Computed values

Calculations on the (110) surface of DyPd2Sn (space group Fm-3m) (7.1 Å film) with DFT (PBEsol) yield a mean nearest-neighbour (NN) spacing of 2.792 Å, a vertical distance between the film's topmost and bottommost nuclei of 5.074 Å and a minimum atomic pair distance r_min of 2.711 Å.
Calculations on the (11-20) face of AlCoTi2 (space group R3m) (8.5 Å film) with DFT (PBEsol) yield a mean nearest-neighbour (NN) spacing of 2.378 Å, a vertical distance between the film's topmost and bottommost nuclei of 7.053 Å and a minimum atomic pair distance r_min of 2.179 Å.
Calculations on the (11-20) face of Ga2In2STe3 (space group R3m) (6.2 Å film) with DFT (PBEsol) yield a mean nearest-neighbour (NN) spacing of 2.670 Å, a vertical distance between the film's topmost and bottommost nuclei of 4.698 Å and a minimum atomic pair distance r_min of 2.351 Å.
With DFT (r2SCAN), we obtain for the (110) surface of Sc4Pd5Ag (space group P4/mmm) (7.0 Å film) a mean nearest-neighbour (NN) spacing of 2.730 Å, a vertical distance between the film's topmost and bottommost nuclei of 4.719 Å and a minimum atomic pair distance r_min of 2.642 Å.
Calculations on a sheet of SbAsO3 (space group P21/c) (3 layers) with HSE06+D3 yield a mean nearest-neighbour (NN) spacing of 1.821 Å, a height difference Δz between the highest and lowest atoms of 17.51 Å and a mean layer spacing of 6.710 Å.
With DFT (r2SCAN), we obtain for the (11-20) face of Cu2MgCaP2 (space group P-3m1) (7.9 Å film) a mean nearest-neighbour (NN) spacing of 2.454 Å, a vertical distance between the film's topmost and bottommost nuclei of 6.053 Å and a minimum atomic pair distance r_min of 2.297 Å.
Calculations on the (100) face of TiWO4 (space group P21212) (9.3 Å film) with DFT (r2SCAN) yield a mean nearest-neighbour (NN) spacing of 1.896 Å, a vertical distance between the film's topmost and bottommost nuclei of 9.437 Å and a minimum atomic pair distance r_min of 1.827 Å.
With DFT (r2SCAN), we obtain for the (11-20) face of In3Ca4 (space group R-3) (14.5 Å film) a mean nearest-neighbour (NN) spacing of 3.186 Å, a vertical distance between the film's topmost and bottommost nuclei of 13.68 Å and a minimum atomic pair distance r_min of 3.032 Å.
Calculations on a (010)-oriented film of HgCdMgS3 (about 8 Å thick ({100} on the underlying tetragonal axes), with Se for the outermost S) with DFT (PBEsol) yield a mean nearest-neighbour (NN) spacing of 2.484 Å, a height difference Δz between the highest and lowest atoms of 6.946 Å and a first-neighbor distance from a substitutional site to the film's host atoms of 2.495 Å.
With DFT (PBEsol), we obtain for the (11-20) face of Al4Co3 (space group R3m) (6.8 Å film) a mean nearest-neighbour (NN) spacing of 2.418 Å, a vertical distance between the film's topmost and bottommost nuclei of 5.868 Å and a minimum atomic pair distance r_min of 2.294 Å.
With DFT (r2SCAN), we obtain for the (100) surface of LaIrPdGa2 (space group P4/nmm) (6.4 Å film) a mean nearest-neighbour (NN) spacing of 2.589 Å, a vertical distance between the film's topmost and bottommost nuclei of 4.809 Å and a minimum atomic pair distance r_min of 2.445 Å.
With DFT (r2SCAN), we obtain for the (010) face of La6NSe3S2 (space group C2/m) (6.1 Å film) a mean nearest-neighbour (NN) spacing of 2.778 Å, a vertical distance between the film's topmost and bottommost nuclei of 4.415 Å and a minimum atomic pair distance r_min of 2.533 Å.
With DFT (r2SCAN), we obtain for the (110) surface of B2 ScZn (space group Pm-3m) (9.3 Å film) a mean nearest-neighbour (NN) spacing of 2.856 Å, a vertical distance between the film's topmost and bottommost nuclei of 7.133 Å and a minimum atomic pair distance r_min of 2.847 Å.
With DFT (r2SCAN), we obtain for the (110) surface of ScAgZn2 (space group F-43m) (9.0 Å film) a mean nearest-neighbour (NN) spacing of 2.729 Å, a vertical distance between the film's topmost and bottommost nuclei of 7.447 Å and a minimum atomic pair distance r_min of 2.689 Å.
With DFT (r2SCAN), we obtain for the (10-10) surface of SrLa2 (space group P-3m1) (9.8 Å film) a mean nearest-neighbour (NN) spacing of 3.638 Å, a vertical distance between the film's topmost and bottommost nuclei of 8.076 Å and a minimum atomic pair distance r_min of 3.486 Å.
Calculations on a (110)-oriented film of AuPtCaSr (about 8 Å thick, with Pd for the outermost Au) with DFT (PBEsol) yield a mean nearest-neighbour (NN) spacing of 2.999 Å, a height difference Δz between the highest and lowest atoms of 5.488 Å and a first-neighbor distance from a substitutional site to the film's host atoms of 2.895 Å.
Calculations on the (110) face of Zr8C3N2 (space group C2/m) (11.1 Å film) with DFT (r2SCAN) yield a mean nearest-neighbour (NN) spacing of 2.221 Å, a vertical distance between the film's topmost and bottommost nuclei of 9.673 Å and a minimum atomic pair distance r_min of 2.119 Å.
Calculations on the (11-20) face of PtU (space group R-3m) (7.1 Å film) with DFT (PBEsol) yield a mean nearest-neighbour (NN) spacing of 2.745 Å, a vertical distance between the film's topmost and bottommost nuclei of 5.664 Å and a minimum atomic pair distance r_min of 2.646 Å.
Calculations on a sheet of ZrSnS4 with DFT (r2SCAN) yield a mean nearest-neighbour (NN) spacing of 2.560 Å, a height difference Δz between the highest and lowest atoms of 2.904 Å, an a-axis length of 3.670 Å, a b-axis lattice constant of 6.446 Å and a mean nearest-neighbour (NN) distance of sulfur for a coordination number of 3 of 2.581 Å.
With hybrid DFT (HSE06), we obtain for the (010) face of AlGa3SeTe5 (space group Cm) (4.1 Å film) a mean nearest-neighbour (NN) spacing of 2.492 Å, a vertical distance between the film's topmost and bottommost nuclei of 4.129 Å and a minimum atomic pair distance r_min of 2.330 Å.
Calculations on the (110) face of NbHf2Ge (space group P4/mmm) (7.4 Å film) with DFT (r2SCAN) yield a mean nearest-neighbour (NN) spacing of 2.854 Å, a vertical distance between the film's topmost and bottommost nuclei of 5.441 Å and a minimum atomic pair distance r_min of 2.815 Å.
With DFT (r2SCAN), we obtain for the (10-11) surface of KRuO3 (space group R-3m) (13.4 Å film) a mean nearest-neighbour (NN) spacing of 2.070 Å, a vertical distance between the film's topmost and bottommost nuclei of 13.41 Å and a minimum atomic pair distance r_min of 1.725 Å.
With DFT (r2SCAN), we obtain for the (100) surface of BaNi2SnSb (space group P4/nmm) (4.5 Å film) a mean nearest-neighbour (NN) spacing of 2.600 Å, a vertical distance between the film's topmost and bottommost nuclei of 2.689 Å and a minimum atomic pair distance r_min of 2.484 Å.
With hybrid DFT (HSE06), we obtain for the (001) face of scheelite-type lithium scandium tetrafluoride (5.0 Å film) a mean nearest-neighbour (NN) spacing of 1.933 Å, a vertical distance between the film's topmost and bottommost nuclei of 4.288 Å and a minimum atomic pair distance r_min of 1.923 Å.